Task: estimate the HSE06 result for RbSrCl3 (P4/mbm).
Answer: calculated band gap 6.25 eV

Task: estimate the LDA result for AuGa<sub>2</sub>Sb<sub>3</sub>As<sub>6</sub> (P3m1, #156) (remark: doubtful: it includes the strain energy of another functional's geometry).
Answer: energy of formation 0.10 eV per atom